Computed values

- Zn2HgMg2Se5 (No. 119): r2SCAN+rVV10 ΔEf -0.94 eV/atom
- TaHfB4 (No. 191): r2SCAN ΔEf -0.89 eV/atom
- YAl(BO3)2 (R-3): r2SCAN ΔEf -3.16 eV/atom
- Sn(NH3)BrCl (P1): rev-vdW-DF2 ΔEf -0.66 eV/atom
- MnCs4O4 (No. 82): r2SCAN+U ΔEf -1.57 eV/atom
- Y2NiGeO6 (P21/c): r2SCAN+U ΔEf -2.86 eV/atom
- Sn2Cu2Li3Na (No. 115): r2SCAN ΔEf -0.24 eV/atom
- Fe4Ni5Zn (P4/m): r2SCAN ΔEf -0.10 eV/atom
- CaSnO3 (R-3): r2SCAN ΔEf -2.49 eV/atom
- monoclinic AlGaO3 (No. 12): r2SCAN ΔEf -2.70 eV/atom
- monoclinic copper(II) oxide (No. 15): r2SCAN+U ΔEf -0.81 eV/atom [experiment: formation enthalpy -157.3 kJ/mol (tenorite, 298 K)]
- Nd2GeSe (No. 123): r2SCAN+rVV10 ΔEf -1.65 eV/atom
- Y3S4 (No. 221): r2SCAN ΔEf -2.30 eV/atom
- zirconium silicon sulfide (ZrSiS) (No. 129): r2SCAN ΔEf -1.36 eV/atom
- Tl4Ge8S3 (No. 166): r2SCAN+rVV10 ΔEf -0.19 eV/atom
- silicon nitride (Si3N4) (No. 143): r2SCAN ΔEf -1.26 eV/atom [experiment: Si3N4 (β, P63): formation enthalpy -852 kJ/mol, or -1.261 eV/atom]
- GaAuZn2Te4 (No. 121): r2SCAN ΔEf -0.41 eV/atom
- Ti3LiS4 (No. 164): r2SCAN ΔEf -1.61 eV/atom
- SbBrF2 (No. 36): r2SCAN+D4 ΔEf -1.86 eV/atom
- SnPd3O8 (No. 10): r2SCAN ΔEf -0.77 eV/atom
- Mn2Fe3Al3 (C2/m): r2SCAN ΔEf -0.20 eV/atom
- Ir2Ga2Si (P-3m1): PBEsol ΔEf -0.47 eV/atom
- ZrBeO3 (No. 167): r2SCAN ΔEf -3.29 eV/atom
- Hf6CCl12 (R-3): r2SCAN ΔEf -1.83 eV/atom